Simulation summary

Lu3HfZn2Al6 [R3m] / PET-OMat-S (machine-learned potential) / bulk modulus B_0 89 GPa
As₂BaNbO₈ [P-3m1] / MS-B86bl / mean density of states in a window of roughly ±0.4 eV centred on E_F 0.287 states/eV per atom
Li2BaSiO4 [I-42m] / DFT-HSE06 / strong-absorption onset (α = 10 μm⁻¹) 7.584 eV / reflectivity at 589 nm 6.808 % / n at 589 nm 1.706 / extinction coefficient at 589 nm 0.000 / n at 193 nm 1.949 / extinction coefficient at 193 nm 0.001
CMo₂Zn [R-3m] / DFT-r2SCAN / stiffness matrix element C13 145.6 GPa / stiffness matrix element C33 261.1 GPa / stiffness matrix element C44 60.50 GPa / polycrystalline Poisson's ratio ν (Hill average) 0.312 / longitudinal sound speed in the polycrystalline material 5.869 km/s / v_t (polycrystal) 3.067 km/s
Mg2ScN [R-3m] / DFT-r2SCAN / density 2.541 g/cc / avg. NN distance r_NN 2.394 Å / unit cell dimension a 3.206 Å / lattice constant c 23.69 Å / avg. NN distance at the Sc site (12 neighbors) 3.327 Å
Al₃GaInSb₅ [R3m], R3m order with 7% unlike pairs / PET-MAD-S 1.6 (machine-learned potential) / ΔE_f -0.2 eV/atom
Cd₂Pb₃SnTe₆ [P-3m1], P-3m1 order with 17% unlike pairs / DFT-PBEsol / mean density of states in a window of roughly ±0.4 eV centred on E_F 0.152 states/eV per atom / configurational energy (P3m1 ordering taken as zero) 0.014 meV per atom
InBi2 [P6/mmm] / DFT-PBEsol (remark: doubtful) / average Fermi velocity 10.39 10⁵ m/s
W3ZrS6Te2 [Imm2], -1% uniaxial strain along [001] / rVV10 / volume per atom 22 Å^3/atom
CTaZr₂ [Cmmm] / DFT-r2SCAN / mean density of states in a window of roughly ±0.2 eV centred on E_F 0.524 states/eV per atom / average Fermi velocity 3.863 10⁵ m/s
Sn2BiScSe2S3 [Cm] / PET-OMat-S (machine-learned potential) (remark: without LO-TO splitting) / ω_max(Γ) 265 cm⁻¹
MgNa₂S₄Sn [P-42m], on the lattice of MgAg2SnS4 / DFT-HSE06 / calculated band gap E_g 3.0 eV
F₆KMnRb [F-43m], spins parallel / DFT-PBEsol / highest spin magnetic moment among all atomic sites 2.699 μ_B
Mo₂Re₂S₇Se [P3m1], at 0.5 GPa / HSE06+D3(BJ) / volume per atom 17 Å^3/atom
CoLiN [Pmn2₁] / DFT-PBEsol / mean density of states in a window of roughly ±0.2 eV centred on E_F 0.480 states/eV per atom
Al₂BIn₃Sb₆ [P3m1] / optPBE-vdW / calculated band gap E_g 0.0 eV